Calculations on NaAlI4 in Pnma, orthorhombic with r2SCAN+rVV10 yield a band-gap shift per unit pressure of -145 meV/GPa, a calculated change in band gap per unit volumetric strain of 1.54 eV, a calculated logarithmic volume derivative of the minimum direct bandgap of 0.29 eV and a bulk modulus B of 10.6 GPa. Calculations on A15 Nb3Os in Pm-3n with r2SCAN yield a Vzz at the Nb nucleus of 11.6 ×10²¹ V/m², a niobium electric field gradient (EFG) asymmetry parameter of 0.00, an absolute value of the nuclear quadrupole coupling constant of niobium of 90.0 MHz, a highest nuclear quadrupole resonance frequency of niobium of 15.0 MHz and a Vzz at the Os nucleus of 0.00 ×10²¹ V/m². Calculations on Er3Ni19B10 in C2/m, monoclinic with r2SCAN yield a DOS at the Fermi level of 0.51 per eV per atom. With r2SCAN+rVV10, we obtain for PuOBr2 in Immm, orthorhombic a Pu–O nearest-neighbor distance of 2.05 angstrom and a Pu–Br nearest-neighbor distance of 2.87 angstrom. Calculations on Li2CoCrO4 in P2/m, monoclinic with r2SCAN+U yield a hole eff. mass (b direction) of 2.2 m0 and an effective mass of holes in a direction inclined at 8° to [101] of 27 m0. With r2SCAN+rVV10, we obtain for Na2TlYI6 in R3, rhombohedral a Vzz at the Tl nucleus of 2.24 ×10²¹ V/m², a thallium electric field gradient (EFG) asymmetry parameter of 0.00, a Vzz at the Y nucleus of -0.24 ×10²¹ V/m² and an yttrium electric field gradient (EFG) asymmetry parameter of 0.00. Calculations on Nd3NiGaSe7 in P63 with r2SCAN yield an average Bader volume of Nd of 19.8 Å3, an average Bader volume of Ni of 11.9 Å3, an average Bader volume of Ga of 13.4 Å3 and an average Bader volume of Se of 30.4 Å3. Calculations on SrSnSe2 in Cm, monoclinic with r2SCAN+rVV10 yield an average Bader volume of Sr of 19.4 Å3, an average Bader volume of Sn of 25.9 Å3 and an average Bader volume of Se of 36.1 Å3. With r2SCAN+rVV10, we obtain for Li2SrPaCl8 in Cmmm, orthorhombic a VB1–VB2 splitting in the spin channel of the VBM of 2.55 eV and an energy separation between the spin-up and spin-down valence-band maxima of 2.57 eV. Calculations on Hf3PN in Cmcm, orthorhombic with r2SCAN yield a Fermi-level DOS including spin-orbit effects of 0.26 per eV per atom and an E_coh (SOC) of 6.72 eV atom⁻¹. With r2SCAN+U, we obtain for Sr3Cr2ZrO9 in C2, monoclinic an absolute value of the nuclear quadrupole coupling constant of zirconium of 7.80 MHz and a highest nuclear quadrupole resonance frequency of zirconium of 2.07 MHz. Calculations on Hf5MoRu4 in P4/mmm, tetragonal with r2SCAN yield a reflectivity at 450 nm of 48 %, a reflectivity at 550 nm of 51 %, a reflectivity at 633 nm of 56 % and a reflectivity at 650 nm of 56 %.